Calculated properties

Task: estimate the PBEsol result for the band of the Si-O stretch of OH bonded to Mo and Si (one mode per cell) at the reacting site after the step O-MoOCl3* + H → O-MoOCl2* + HCl (earlier: MoOCl4 binds at O-H and loses Cl as HCl) on (101)-oriented alpha-cristobalite SiO2 with 4.9 Q3 Si-OH surface sites per nm² (1.6 nm² per periodic cell) (remark: the product may have lower forms).
Answer: avg. bond length (stretching bonds) 1.678 Å